First-principles data

Task: estimate the hybrid DFT (HSE06) result for BaSbAsO6(11-20) (#149) (10.3 Å film).
Answer: surface energy 0.8 J/m2

Q: What does evGW@r2SCAN give for SnGeC2 (#115)?
A: The calculated band gap is 1.8 eV.

Q: What does DFT (r2SCAN) give for BaCaZnP2 (barium calcium zinc phosphide) (#36)?
A: The hole mass (harmonic mean over directions) is 0.359 m_e.

Q: What does DFT (PBEsol) give for InAl3PAs3(11-20) (#156) (8.1 Å film)?
A: The surface energy is 0.6 J/m2.

Q: What does DFT (PBEsol) give for the (11-20) surface of KLiTlSb (potassium lithium thallium antimonide) (#160) (7.1 Å film)?
A: The ionization energy is 3.5 eV.

Q: What does DFT (PBEsol) give for the (110) surface of Hf3Se (hafnium selenide) (#82) (15.3 Å film)?
A: The work function is 3.4 eV.

Task: estimate the hybrid DFT (HSE06) result for the neutral iridium vacancy (V_Ir) (6-fold site) in hexagonal Laves phase MgIr2 (36-atom cell).
Answer: density of states within about 0.4 eV of the Fermi level 0.516 states/eV per atom

Q: What does HSE03 give for Hf5C4N(001) (#87) (9.2 Å film)?
A: The density of states within about 0.2 eV of the Fermi level is 0.129 states/eV per atom.

Task: estimate the PBEsol+SOC result for the (110) surface of Nd2Cu2Cd intermetallic (#65) (4.0 Å film).
Answer: net moment 1.6 μB/atom

Task: estimate the DFT-LDA result for the neutral indium vacancy (V_In) in Sc3In2AlN6 (scandium indium aluminum nitride) (#10) (24-atom cell, from the pure elements) (remark: doubtful: it includes the strain energy of another functional's geometry).
Answer: defect formation energy 4.7 eV

Q: What does AM05 give for a neutral native selenium interstitial (Se_i) in MnCr2Se4 (manganese chromium selenide) (#2) (28-atom cell) (remark: doubtful)?
A: The net spin moment of the cell is 0.437 μB and the largest spin moment on one atom is 3.721 μB.

Q: What does hybrid DFT (HSE06) give for the neutral magnesium vacancy (V_Mg) in Ba2MgP2 (barium magnesium phosphide) (#72) (30-atom cell)?
A: The calculated widest gap near the Fermi level is 1.403 eV and the calculated gap between filled and empty levels is 0.000 eV.

Q: What does DFT (r2SCAN) give for a neutral Cu-on-Zr antisite (20-fold site) in ZrCu3 (C2/m) (36-atom cell, Zr-rich)?
A: The defect formation energy is 1.7 eV.

Task: estimate the PET-OMAD-S (machine-learned potential) result for the (100) surface of RuRh2Pt (I-4m2) (5.7 Å film).
Answer: surface energy 2.7 J/m2

Q: What does r2SCAN+D3(BJ)-ATM give for the (100) surface of Sr2CuOsO6 (I4/m) (5.3 Å film) (remark: doubtful: it includes the strain energy of another functional's geometry)?
A: The surface energy is 0.9 J/m2.

Task: estimate the DFT (r2SCAN) result for a gold atom occupying a phosphorus lattice site (Au_P) in Ag3PSe4 (#31) (1 in 4).
Answer: mean distance from the doped site to its 4 nearest neighbours 2.516 Å and change in volume per atom -0.371 %